PBE+U gives CrO(OH) [R3m] (remark: the magnetic order is undecided) a magnetic moment of 0.75 μB per atom.

r²SCAN+rVV10 gives the lithium cadmium chloride Li2CdCl4 [P21/m] a magnetic moment of 0.00 μB per atom.

r2SCAN meta-GGA gives KU2O6 [P4/nmm] (remark: the magnetic order is undecided) a magnetic moment of 0.00 μB per atom.

r2SCAN meta-GGA gives Ta3Re2Ge3C [P63/mcm] a magnetic moment of 0.00 μB per atom.

r2SCAN meta-GGA predicts that the palladium antimonide Pd3Sb [Pmmn] has a magnetic moment of 0.00 μB per atom.

r2SCAN meta-GGA predicts that the Mn-Co-Ga compound Mn8CoGa [Pmn21] has a magnetic moment of 0.00 μB per atom.

r²SCAN+D4 gives (PBrCl2)(POCl3) [P-1] a magnetic moment of 0.00 μB per atom.

r2SCAN meta-GGA gives chalcopyrite InGaP2 [I-42d] a magnetic moment of 0.00 μB per atom.

r²SCAN+rVV10 gives Pb4SnTeS4 [R3m] a magnetic moment of 0.00 μB per atom.

r²SCAN+rVV10 predicts that the strontium hafnium selenide SrHf2Se4 [Cmcm] has a magnetic moment of 0.00 μB per atom.

r2SCAN meta-GGA gives the Na-Au-In compound Na2Au3In [P63/mmc] a magnetic moment of 0.00 μB per atom.

r²SCAN+rVV10 predicts that RbYMg2S4 [R-3m] has a magnetic moment of 0.00 μB per atom.

r2SCAN meta-GGA gives the ruthenium platinum antimonide Ru4Pt4Sb [I41/amd] a magnetic moment of 0.00 μB per atom.

r2SCAN meta-GGA gives CrZnSbTe [R3m] (remark: the magnetic order is undecided) a magnetic moment of 0.77 μB per atom.

DFT (PBEsol) gives MnHg8O [C2/m] a magnetic moment of 0.00 μB per atom.

r2SCAN meta-GGA gives the cesium mercury telluride Cs2HgTe [Fm-3m] a magnetic moment of 0.00 μB per atom.

r²SCAN+rVV10 gives Ca2CdS3 [Immm] a magnetic moment of 0.00 μB per atom.

r2SCAN meta-GGA gives KC2N3 [R3] a magnetic moment of 0.00 μB per atom.

r2SCAN meta-GGA gives RbPbY4Te4 [R-3m] a magnetic moment of 0.00 μB per atom.

r²SCAN+U gives the manganese vanadium oxide MnV2O7 [P-1] a magnetic moment of 0.00 μB per atom.

r2SCAN meta-GGA predicts that the barium strontium tantalum oxide BaSrTa2O6 [Fm-3m] has a magnetic moment of 0.00 μB per atom.

optB86b-vdW predicts that the palladium platinum iodide PdPtI4 [P42/m] has a magnetic moment of 0.00 μB per atom.

r2SCAN meta-GGA predicts that TlNiSb2O8 [Immm] has a magnetic moment of 0.00 μB per atom.

r2SCAN meta-GGA gives ReO(PO4) [P-1] a magnetic moment of 0.00 μB per atom.